polar orthorhombic (Pca21) ZrO2 with Be on 3.12% of the cation sites and compensating vacancies on 1.56% of the O sites, film orientation (111), biaxial strain -2%, alloy model: one Zr31BeO63 SQS, domain state: single, tensor axes: 1 = long axis, 3 = P direction from the fluorite reference by DFT (r2SCAN) (remark: not checked against measurements) => elastic constant C11 376 GPa, elastic constant C22 377 GPa, elastic constant C33 350 GPa, elastic constant C23 125 GPa, elastic constant C13 122 GPa, elastic constant C12 159 GPa
SiClF(a) → SiCl(a) + F(a) on CoSi(100)-Co/Si by r2SCAN+rVV10//rev-vdW-DF2 (remark: the same calculation in rev-vdW-DF2 missed its lab check; the slab's lower magnetic state isn't used) => activation barrier from the adsorbed reactant 0.71 eV
dissociative electron ionisation of an isolated SnHBr3 molecule into SnHBr2⁺, atomic bromine and 2 outgoing electrons by PBE0-D3(BJ)//ωB97X-D3(BJ) (remark: not checked against measurements) => thermochemical threshold energy at 0 K 11.09 eV
cubic Y2O3 (Ia-3), Sb on Y's site, charge -2, on the Y site with 6 O at 2.25 to 2.33 Å by DFT (r2SCAN) (remark: such values missed their lab check) => initial-state O 1s binding-energy shift from the perfect crystal (one atom 3.7 Å from the defect's centre) -0.48 eV, initial-state O 1s binding-energy shift from the perfect crystal (one atom 3.9 Å from the defect's centre) -0.42 eV
dissociation of gaseous Ir(CO)(NH3) into Ir(CO) and NH3 by r2SCAN-D4//ωB97X-D3(BJ) (remark: not checked against measurements) => bond dissociation energy at 0 K 1.80 eV
argon–gold neutral-atom pair in isolation, lowest state found, φ defined by V(r) = (Z_1Z_2e²/4πε_0r)φ(r) by scalar-relativistic r2SCAN (remark: not checked against measurements) => screening function (0.7 Å apart) 0.0224, screening function (0.8 Å apart) 0.0153, screening function (0.9 Å apart) 0.0105, screening function (1 Å apart) 0.00737, screening function (1.1 Å apart) 0.00522, screening function (1.2 Å apart) 0.00372
one Mo atom on free-standing pristine monolayer h-BN, at 6% biaxial tension, adsorption site, 72-atom periodic sheet by HSE06+rVV10 on r2SCAN+rVV10 geometries => highest filled level relative to the vacuum (on the atom's side) -4.46 eV, lowest empty level relative to the vacuum (on the atom's side) -1.78 eV
NiAl (Pm-3m), freestanding nanowire (growth direction [111], diameter 1.27 nm), modeled as a periodic Al27Ni27 cell of 54 atoms by RPBE on rescaled r2SCAN geometries (remark: this method missed its lab check on elements' work functions) => work function 4.55 eV
C on Si's site near the interface of SiO2 on the polar faces of 4H-SiC, 0.8 Å into the 4H-SiC from interface 1, the Si face, (0001), of 4H-SiC against SiO2, at a site bonded to 3 C + 1 O by hybrid DFT (HSE06) (remark: one site in one model; a metastable level; includes a wider rearrangement of the stack; its depth differs with its charge; this method missed its lab check) => transition level above valence band of amorphous SiO2 (+1/0) 2.33 eV, transition level below conduction band of amorphous SiO2 (+1/0) 5.14 eV
ruthenium vacancy in amorphous Ru50Ta50, site-averaged by RPBE on r2SCAN geometries (remark: not checked against measurements; a learned potential made the glass; only 2 sites gave a value; sites were chosen for an easy hop of the host's atom) => barrier for a neighbouring Ru atom to hop in 0.61 eV
SiHF2 adsorbed on Rh(211) by optB88-vdW//rev-vdW-DF2 (remark: the same calculation in rev-vdW-DF2 missed its lab check; some starts fell apart, so it may be short-lived) => formation energy (against HF(g), SiH4(g) and H2(g)) -3.75 eV
SiO2 on Si(001) under 1.5% biaxial compression, Si atom (bonded to 3 Si at 2.31 to 2.37 Å; 0.0 Å from the defect's centre; 0.7 Å into the Si from the interface) at a Si dangling bond (backed by three Si, a centre of the Pb family) (charge -1; 0.7 Å into the Si from the interface) in a stack by r2SCAN ΔSCF on HSE06 geometries (remark: atoms' shifts narrowly missed their lab check; one small model of the interface; the frozen core made Si's shifts 12% too large in test molecules) => core-level Si 2p binding-energy shift (relative to the same atom without the defect) -1.50 eV
fluorinated m-HfO2(-111) with 18.3 F/nm², ligand transfer F* + AlH(CH3)2 → H* + AlF(CH3)2, which hands H to a top Hf atom (originally bonded to 5 F and 3 O), cell area 1.31 nm² by transition-state theory on ωB97M-V//r2SCAN+rVV10 (remark: r2SCAN+rVV10 missed its lab check on barriers; a lower path may exist; other bonds change too; the products lie above the transition state; the starting site has a lower form; the surface is metastable, as it has a lower form) => log10 of the rate constant of crossing the barrier in s⁻¹ (from the adsorbed state, 150 °C) 0.2, log10 of the rate constant of crossing the barrier in s⁻¹ (from the adsorbed state, 250 °C) 2.6, log10 of the rate constant of crossing the barrier in s⁻¹ (from the adsorbed state, 350 °C) 4.2
amorphous In-Ga-Zn oxide (In:Ga:Zn = 1:3:2), O atom (bonded to 2 Ga and 1 Zn; 3.05 Å from the defect) at interstitial H (charge -1; as H on metal; nearest metals Zn at 1.7 Å, Zn at 1.7 Å, Ga at 2.8 Å, Ga at 3.0 Å and Ga at 3.4 Å) by HSE06 on r2SCAN geometries (remark: such values missed their lab check; a learned potential made the glass; usually not the lowest form at this charge) => quadrupole coupling C_Q of ¹⁷O -5.21 MHz
the aqueous cleavage of the Si-Cl bond of SiCl2(OH)-Cl by HF, 3 further explicit waters, etchant at 1 mol/L, associative path by ωB97M-V/SMD//B3LYP-D4 (remark: this method missed its lab check; the change with temperature is unreliable) => Gibbs energy barrier at 80 °C (largest rise from the reactants or any minimum reached first) 54.9 kJ/mol, log10 of the Eyring rate per bond in s⁻¹ (80 °C, 1 mol/L of etchant) 4.7
Zr2Cu (C2/m), r2SCAN-relaxed structure, b < c < a by r2SCAN+SOC + Boltzmann transport with a constant relaxation time (remark: the same calculation in r2SCAN missed its lab check on Hall coefficients for a constant mean free path; the mean Hall coefficient's sign depends on the scattering that is assumed) => ordinary weak-field Hall coefficient at 295 K (negative if electron-like) (averaged over directions) -1.42 ×10⁻¹⁰ m³/C
amorphous SiO2 surface with an OH density of 4.1 nm⁻², (1-ethyl-1,4-cyclohexadiene)(ethylbenzene)ruthenium adsorbed on a full inhibitor layer of trimethoxy(propyl)silane (bound by Si(nPr)(OMe)3 + H* → SiC5H13O2* + CH4O; 2.8 per nm²), supercell area of 1.45 nm² by transition-state theory on HSE06-D3(BJ)//r2SCAN+rVV10 (remark: not checked against measurements; crowded by its periodic images; one patch of a glass that a learned potential made; the slab has a lower form; with estimated vibrations) => log10 of the rate constant of molecular desorption in s⁻¹ (150 °C) 12.4
clean (0001) facet of Ru, reaction HexSH → C6H13S* + H* (by C-H scission; HexSH = hexanethiol), supercell area of 1.01 nm² by rev-vdW-DF2//r2SCAN+rVV10 (remark: r2SCAN+rVV10 missed its lab check on barriers; a lower path may exist) => activation barrier (from the adsorbed state) 0.64 eV, transition-state energy (relative to the separated reactants) -1.33 eV
Lu2Ni2In (Cmmm), r2SCAN structure, axes c < a < b by DFT (PBEsol) => ballistic conductance per area (across the (001) plane) 0.546 ×10¹⁵ S/m², ballistic conductance per area (across the (100) plane) 0.625 ×10¹⁵ S/m², ballistic conductance per area (across the (010) plane) 0.325 ×10¹⁵ S/m², ballistic conductance per area (across the (110) plane) 0.622 ×10¹⁵ S/m², ballistic conductance per area (across the (101) plane) 0.675 ×10¹⁵ S/m², ballistic conductance per area (across the (011) plane) 0.551 ×10¹⁵ S/m²
amorphous In2O3, In atom (bonded to 6 O; 3.68 Å from the defect) at interstitial H (charge -1; as a hydroxyl; nearest metals In at 2.6 Å, In at 2.7 Å, In at 3.0 Å, In at 3.1 Å and In at 3.2 Å) by DFT (r2SCAN) (remark: not checked against measurements; a learned potential made the glass; it may ionize in a larger cell; metals trap two of the electrons, and in HSE06 such forms are almost never as stable as charge +1; includes a lasting rearrangement of the glass; without the cell's charged background, about 0.2 eV higher per unit of positive charge; with the core hole its sign may differ) => initial-state In 1s binding-energy shift (relative to its element's mean in the defect-free film) 0.21 eV, initial-state In 1s binding-energy shift (relative to the same atom without the defect) 0.06 eV
2-atom cobalt cluster on the (110) surface of silicon, each top Si atom capped by one H, most stable isomer identified, with any surface reaction by r2SCAN+rVV10 (remark: this method missed its lab check; it reacts with the surface, and a lower structure may well be missing) => binding energy per atom against isolated adatoms (positive if bound) 0.39 eV, binding energy per atom against free atoms (positive if bound) 3.34 eV
clean (110) facet of W, reaction Hf(NMe2)4 → Hf(NMe2)3* + NMe2* (Hf(NMe2)4 = tetrakis(dimethylamido)hafnium) at a full inhibitor layer of pyrrole (bound by pyrrole → C4H4N* + ½ H2; 4.7 per nm²), less one molecule per cell,, supercell area of 1.48 nm² by r2SCAN+rVV10 (remark: not checked against measurements) => transition-state energy (relative to the separated reactants) 0.44 eV, activation barrier (from the adsorbed state) 1.62 eV, shift of the transition-state energy by the inhibitor (inhibited less uninhibited surface, each at its best site) 4.02 eV, reaction energy (from the separated reactants to the adsorbed products) 0.08 eV
conversion of aqueous [Ca(H2O)9]²⁺ to [Ca(HO2)(H2O)6]⁺ with uptake of one HO2⁻ and loss of 3 H2O, ligand, in any protonation state: peroxide by r2SCAN-D4/SMD//B3LYP-D4 with no outer waters (remark: the same calculation in ωB97M-V/SMD missed its lab check; the method's mean absolute error on like measurements is 8.8 log units) => log10 of the binding constant at 25 °C 11.0
OH-terminated amorphous Al2O3 (7.2 OH nm⁻²), C atom (in C2F3O2; bonded to 2 O and C) of reacted CF3COOH (split into C2F3O2 (on Al) and H (on O)), areal coverage of 0.90 per square nanometer by r2SCAN ΔSCF on r2SCAN+rVV10 geometries (remark: not checked against measurements; one small patch, and a learned potential made the glass; the surface is metastable, as it has a lower form; other products may be lower; less sure, as electrons probably drifted into a level that the hole pulls down) => core-level C 1s binding-energy shift (relative to C bonded to 2 O and C in gaseous CF3COOH) -1.79 eV, final-state (screening) part of the C 1s shift (relative to C bonded to 2 O and C in gaseous CF3COOH) -1.40 eV
clean NiSi(010) (Pnma setting, b the shortest axis), surface Si atom (bonded to 4 Ni and Si, and to N of the adsorbate; level with the adsorbate-free surface's top heavy atom) beside reacted trisilylamine (split into H7NSi3 (on Ni and Si), H (on Si) and H (on Ni)), areal coverage of 0.89 per square nanometer by r2SCAN on r2SCAN+rVV10 geometries (remark: the thin slab distorts; the surface is metastable, as it has a lower form; other products may be lower) => Bader charge of Si (ground state) 0.95 e, Bader charge of Si (with the core hole, counting its charge) 0.15 e
rutile TiO2, (110) film clamped to the lattice of WO2, space group Imma by DFT (PBEsol) (remark: not checked against measurements) => strain energy relative to the stress-free cell 166.8 meV per formula unit, mean in-plane stress (positive if tensile) -8.6 GPa, strain imposed on the film's plane through the basal lattice constant (positive if tensile) 6.46 %, strain imposed on the film's plane through lattice constant c (positive if tensile) -5.80 %
porous organosilicate glass (SiCOH) with a CH3:Si ratio of 2:3 (Si27C18O45H54 model), reaction Si-O + H2O → Si-OH + H-O of one molecule with one Si-O bond, search over bonds of this kind, lowest result by r2SCAN on r2SCAN+rVV10 geometries (remark: the same calculation in r2SCAN+rVV10 missed its lab check on reaction energies; the glass is a bond-switching model) => reaction energy (from the free gas and the empty glass, negative if favourable) -0.33 eV
reactant complex of the gas-phase reaction Si(CH3)2(N(CH3)2)2 + SiF(OH)(OSiH3)2 → Si(CH3)2(N(CH3)2)(OSiF(OSiH3)2) + HN(CH3)2, singlet; second reactant: a molecular model of a silanol beside a fluoride; surface modeled: silica by ωB97X-D3(BJ) => entropy at 298 K and 1 bar relative to the separated reactants -200.7 J/(mol K), total Hirshfeld charge on the first reactant's atoms 0.18 e
the reaction CCHCHCCCH2CC* + O* → CCHCHCCCHCC* + OH* on Ir(211) by rev-vdW-DF2 (remark: this method missed its lab check) => activation barrier from the separately adsorbed reactants 1.71 eV
regular network O atom close to the interface of amorphous Al2O3 on amorphous InGa3Zn2O8, 2.8 Å into the amorphous InGa3Zn2O8 from interface 2, total charge +1, reaction: O-H → H on another O, sought towards the channel's middle by HSE06 + transition-state theory with a kT/h prefactor (remark: one path at one site in one model; not checked against measurements) => log10 of the zero-point-corrected forward rate per second (at 125 °C) 10.0, log10 of the zero-point-corrected forward rate per second (at 400 °C) 11.4
H adsorbed on clean diamond C(100)-2×1 with unbuckled dimers, 19.8 atoms/nm², cell area 1.01 nm² by HSE06//r2SCAN+rVV10 (remark: a rebuilt layer, which a real surface needn't reach; r2SCAN+rVV10 missed its lab check on level shifts; r2SCAN+rVV10's magnetism here may be an artefact) => shift of the vacuum level from the unmodified surface (against the potential deep in the slab) -2.81 eV
Ruddlesden-Popper Sr3Ti2O7 supercell (2 f.u.) in which Hf replaces 1 of the Ti atoms, stress-free, space group C2, the ideal Ruddlesden-Popper cell's axes a ≤ b, single domain at 0 K and fixed strain by DFT (LDA) (remark: the same calculation in r2SCAN+rVV10 missed its lab check; the cell is polar, so this may be a frozen ferroelectric's response; its symmetry isn't settled) => permittivity between fields of ±1 MV/cm (along b) 94.2, polarization induced by 1 MV/cm (along b) 8.26 μC/cm², energy density stored at 1 MV/cm (along b) 3.69 J/cm³